Computed values

## Li2InAl (Fm-3m)
DFT (PBE) results
remark: without LO-TO splitting
ω_max(Γ): 337 cm^-1

## Sn₂Pb₃Se₂Te₃ (I4mm, tetragonal), uniaxially strained by +3% along [110]
DFT (PBE) results
⟨ε_⊥⟩: -0.277 %

## Ti₂CaBaO₆ (Fm-3m, cubic)
DFT (PBE) results
calculated E_gap: 1.81 eV

## CuCsS₂ (Cmcm, orthorhombic)
HSE03 results
calculated E_g (direct): 1.804 eV

## Cu4SbAs (P4mm), -1% uniaxial strain along [100]
DFT (PBEsol) results
atomic volume: 14.8 Å^3/atom

## cuprite Cu₂O
DFT (PBE) results
calculated E_gap: 0.51 eV
experiment: band gap = 2.17 eV

## Ti3Hf3C4Si2 (P3m1)
r2SCAN meta-GGA results
density of states within about 0.4 eV of the Fermi energy: 0.274 states/eV per atom

## Co₄Cr₃B₇ (Cmcm, orthorhombic)
DFT (PBE) results
calculated band gap on the k-point mesh, which may exceed the true gap (0 if below 0.1 eV): 0.00 eV

## SiGe₇ (P3m1, trigonal), uniaxially strained by -3% along [0001]
DFT-LDA results
remark: without LO-TO splitting
ω_max(Γ): 408 cm^-1

## Na₂K₂PBr (P4mm, tetragonal)
MS2 results
calculated E_g (direct): 0.593 eV

## SbB₃N₄ (P-6m2, hexagonal), constrained to the AlB₃N₄ lattice
rev-vdW-DF2 results
density of states within about 0.2 eV of the Fermi energy: 0.109 states/eV per atom

## WHfO₄ (Pc, monoclinic), uniaxially strained by +1% along [001]
r2SCAN meta-GGA results
density of states within about 0.4 eV of the Fermi energy: 0.325 states/eV per atom